First-principles data

| compound | case | theory | remark | thermochemical reaction threshold ΔE(0 K) [eV] |
|---|---|---|---|---|
| gas-phase dissociative ionization e⁻ + Nb(NtBu)Br → Nb(NtBu)⁺ + Br + 2 e⁻ | - | B2GP-PLYP-D3(BJ)//ωB97X-D3(BJ) | not checked against measurements | 10.62 |
| dissociative (e,2e) ionization of gas-phase Ba(OH)2 to OH⁺ and neutral Ba(OH) | - | PBE0-D3(BJ)//ωB97X-D3(BJ) | not checked against measurements | 17.29 |
| gas-phase dissociative electron attachment e⁻ + GeH2(iPr) → GeH(iPr)⁻ + H | - | B2GP-PLYP-D3(BJ)//ωB97X-D3(BJ) | not checked against measurements | 1.50 |
| the gas-phase dissociative ionization e⁻ + Ru(CO)2(N2) → Ru(CO)2 + N2⁺ + 2 e⁻ | - | ωB97M-V//ωB97X-D3(BJ) | not checked against measurements; unsure, as CCSD(T) disagrees | 16.73 |
| the gas-phase ion-pair formation e⁻ + Ni(C2H4)(CO) → Ni(CO)⁻ + C2H4⁺ + e⁻ | - | B2GP-PLYP-D3(BJ)//ωB97X-D3(BJ) | not checked against measurements | 11.38 |
| dissociative ionization channel e⁻ + NiPr → CH3CHN⁺ + CH3 + 2e⁻ (gas phase, rearranged cation) | parent molecule: isopropylnitrene | CCSD(T)//ωB97X-D3(BJ) | not checked against measurements | 7.29 |
| the gas-phase ion-pair formation e⁻ + MoO(OEt) → MoO⁻ + OEt⁺ (rearranged) + e⁻ | - | PBE0-D3(BJ)//ωB97X-D3(BJ) | not checked against measurements; a ground state's spin is unsure | 9.81 |
| dissociative attachment process e + CFBrI → Br + CFI⁻ in the gas phase | - | B2GP-PLYP-D3(BJ)//ωB97X-D3(BJ) | not checked against measurements | 0.48 |
| polar dissociation of an isolated MoClBr3 molecule to MoBr3⁺ and Cl⁻ by electron impact | - | B2GP-PLYP-D3(BJ)//ωB97X-D3(BJ) | not checked against measurements | 8.53 |
| the gas-phase dissociative electron attachment e⁻ + GaMe2(hfac) → GaMe(hfac)⁻ + CH3 | hfac: hexafluoroacetylacetonato | ωB97M-V//ωB97X-D3(BJ) | not checked against measurements; a ground state's spin is unsure | 1.41 |
| the gas-phase dissociative ionization e⁻ + SnMe2(NH2) → SnMe(NH2)⁺ + CH3 + 2 e⁻ | - | B2GP-PLYP-D3(BJ)//ωB97X-D3(BJ) | not checked against measurements | 9.13 |
| the gas-phase dissociative electron attachment e⁻ + Se(CF3)Cl → SeCl⁻ + CF3 | - | B2GP-PLYP-D3(BJ)//ωB97X-D3(BJ) | not checked against measurements | 0.04 |